With r2SCAN, we obtain for K3WS4 (I-43m) a lattice constant a of 7.695 Å, a density of 3.130 g/cm³, a mean distance to the nearest neighbour of 2.579 Å and a mean distance from K to its 4 nearest neighbours of 3.142 Å.
With r2SCAN, we obtain for ordered FeAl1.5Ga0.5 (C2) a lattice constant a of 4.583 Å, a lattice constant b of 7.735 Å, a lattice constant c of 4.819 Å, a density of 5.784 g/cm³, a mean distance to the nearest neighbour of 2.483 Å and a β of the conventional cell of 118.1 °.
With r2SCAN, we obtain for V6Mo3Al2Zn (Immm) a lattice constant a of 4.291 Å, a lattice constant b of 6.117 Å, a lattice constant c of 12.85 Å, a density of 7.018 g/cm³ and a mean distance to the nearest neighbour of 2.621 Å.
Calculations on ordered KNa0.5Li0.5S (P-4m2) with PBEsol yield a lattice constant a of 4.420 Å, a lattice constant c of 7.148 Å, a density of 2.049 g/cm³ and a mean distance to the nearest neighbour of 2.834 Å.
With r2SCAN, we obtain for MgScAu2 (P63/mmc) a lattice constant a of 4.546 Å, a lattice constant c of 8.592 Å, a density of 10.00 g/cm³ and a mean distance to the nearest neighbour of 2.769 Å.
Calculations on half-Heusler HfPtGe (F-43m) (at 15 GPa) with r2SCAN yield a lattice constant a of 5.975 Å, a density of 13.90 g/cm³, a mean distance to the nearest neighbour of 2.587 Å, a shortest distance from Ge to its first shell of neighbours of 2.587 Å, a longest distance from Ge to its first shell of neighbours of 2.587 Å and a change in volume of -7.294 %.
With HSE06, we obtain for NaBiHf2O6 (Imm2) a lattice constant a of 5.767 Å, a lattice constant b of 7.954 Å, a lattice constant c of 5.763 Å, a density of 8.604 g/cm³, a mean distance to the nearest neighbour of 2.114 Å and a shortest distance from Bi to its first shell of neighbours of 2.293 Å.
With r2SCAN, we obtain for RuCo2Ni2 (R-3m) (+1.6% biaxial strain in the (0001) plane) a lattice constant a of 2.576 Å, a lattice constant c of 30.38 Å, a density of 9.593 g/cm³, a mean distance to the nearest neighbour of 2.487 Å, a shortest distance from Ru to its first shell of neighbours of 2.574 Å and a longest distance from Ru to its first shell of neighbours of 2.576 Å.
With r2SCAN, we obtain for KInCl3 (R3) a lattice constant a of 7.572 Å, a lattice constant c of 19.15 Å, a density of 2.727 g/cm³, a mean distance to the nearest neighbour of 2.708 Å and a mean distance from K to its 6 nearest neighbours of 3.203 Å.
With r2SCAN, we obtain for K3Sc3Se2STe3 (Cm) a lattice constant a of 7.120 Å, a lattice constant b of 12.33 Å, a lattice constant c of 8.180 Å, a density of 3.987 g/cm³, a mean distance to the nearest neighbour of 2.889 Å and a β of the conventional cell of 106.9 °.
Calculations on PtSiS (Pca21) (at 15 GPa) with r2SCAN yield a lattice constant a of 5.651 Å, a lattice constant b of 5.727 Å, a lattice constant c of 5.601 Å, a density of 9.352 g/cm³, a mean distance to the nearest neighbour of 2.228 Å and a shortest distance from S to its first shell of neighbours of 2.177 Å.
Calculations on ZrAg5 (P4/mmm) with r2SCAN yield a lattice constant a of 2.964 Å, a lattice constant c of 12.34 Å, a density of 9.655 g/cm³ and a mean distance to the nearest neighbour of 2.899 Å.